Computed values

DFT (PBEsol) predicts that a free-standing 1.13 nm thick (111) film of Pt (Fm-3m) (5 atomic layers, with 7.5 O atoms/nm² adsorbed in an ordered layer on the top face, 300 K, current along [10-1], by projection on atomic spheres) has a proportion of the total ballistic conductance G_bal in the oxygen adlayer of 1.3 %, a relative contribution of atomic layer 1 from the top to the ballistic conductance of 9.8 %, a relative contribution of atomic layer 2 from the top to the ballistic conductance of 19.4 %, a relative contribution of atomic layer 3 from the top to the ballistic conductance of 22.0 %, a relative contribution of atomic layer 4 from the top to the ballistic conductance of 25.4 % and a relative contribution of atomic layer 5 from the top to the ballistic conductance of 22.2 %.

DFT (r2SCAN) predicts that a free-standing 3.96 nm thick (010) film of ZrSi2 (Cmcm) (26 atomic layers, both faces Si-terminated and cut 2.14 Å above the next Zr layer, 300 K, current along [001], by projection on atomic spheres) has a ballistic conductance projected onto layer 13 from the top (Si), normalised to the total of 1.0 %.

DFT (r2SCAN) predicts that a self-supporting film (orientation (001), thickness 1.14 nm) of tantalum monophosphide (I4_1md) (8 atomic layers, unlike faces with the top one Ta-terminated, with 9 O atoms/nm² adsorbed in an ordered layer on the top face, 300 K, current along the more conductive in-plane <100> axis, by projection on atomic spheres) has a proportion of the total ballistic conductance G_bal in the oxygen adlayer of 4.1 %, a ballistic conductance projected onto layer 1 from the top (Ta), normalised to the total of 30.1 %, a ballistic conductance projected onto layer 2 from the top (P), normalised to the total of 2.1 %, a ballistic conductance projected onto layer 3 from the top (Ta), normalised to the total of 18.8 %, a ballistic conductance projected onto layer 4 from the top (P), normalised to the total of 1.9 % and a ballistic conductance projected onto layer 5 from the top (Ta), normalised to the total of 12.8 %.

DFT (r2SCAN) gives a self-supporting film (orientation (100), thickness 1.07 nm) of copper (Fm-3m) (6 atomic layers, with 7.8 N atoms/nm² adsorbed in an ordered layer on the top face, 300 K, current along [011], by projection on atomic spheres) (remark: the adsorbed layer is unstable against desorbing as molecules) a proportion of the total ballistic conductance G_bal in the nitrogen adlayer of 4.3 %, a relative contribution of atomic layer 1 from the top to the ballistic conductance of 9.9 %, a relative contribution of atomic layer 2 from the top to the ballistic conductance of 14.6 %, a relative contribution of atomic layer 3 from the top to the ballistic conductance of 17.8 %, a relative contribution of atomic layer 4 from the top to the ballistic conductance of 18.5 % and a relative contribution of atomic layer 5 from the top to the ballistic conductance of 18.0 %.

DFT (r2SCAN) gives an isolated [110] wire in vacuum, 1.36 nm in diameter, of Al1 Sc1 (Pm-3m) (36 atoms per repeat, as Al18Sc18, 300 K, current along the wire, by projection on atomic spheres) (remark: magnetic here, unlike the bulk, perhaps spuriously; functionals differ widely on its moments) a ballistic conductance fraction at undercoordinated sites of 72.0 %.

DFT (r2SCAN) gives a self-supporting film (orientation (110), thickness 0.63 nm) of tantalum(IV) carbide (Fm-3m) (4 atomic layers, 300 K, current along [1-10], by projection on atomic spheres) a ballistic conductance projected onto layer 1 from the top (Ta + C), normalized to the total of 32.3 % and a ballistic conductance projected onto layer 2 from the top (Ta + C), normalized to the total of 17.7 %.

DFT (r2SCAN) gives a free-standing 2.95 nm thick (001) film of NbAs (I41md) (20 atomic layers, unlike faces with the top one Nb-terminated, with 8.3 F atoms/nm² adsorbed in an ordered layer on the top face, 300 K, current along the less conductive in-plane <100> axis, by projection on atomic spheres) a ballistic conductance projected onto layer 18 from the top (As), normalised to the total of 2.1 %, a ballistic conductance projected onto layer 19 from the top (Nb), normalised to the total of 12.6 % and a ballistic conductance projected onto layer 20 from the top (As), normalised to the total of 11.4 %.

DFT (r2SCAN) gives a self-supporting film (orientation (112), thickness 0.66 nm) of niobium monophosphide (I4_1md) (6 atomic layers, unlike faces with the top one Nb-terminated, with 3.4 F atoms/nm² adsorbed in an ordered layer on the top face, 300 K, current along [1-10], by projection on atomic spheres) (remark: magnetic here, unlike the bulk, perhaps spuriously; functionals differ widely on its moments; another spin state competes) a proportion of the total ballistic conductance G_bal in the fluorine adlayer of 0.9 %, a ballistic conductance projected onto layer 1 from the top (Nb), normalised to the total of 41.1 %, a ballistic conductance projected onto layer 2 from the top (P), normalised to the total of 2.7 %, a ballistic conductance projected onto layer 3 from the top (Nb), normalised to the total of 16.5 %, a ballistic conductance projected onto layer 4 from the top (P), normalised to the total of 0.9 % and a ballistic conductance projected onto layer 5 from the top (Nb), normalised to the total of 35.2 %.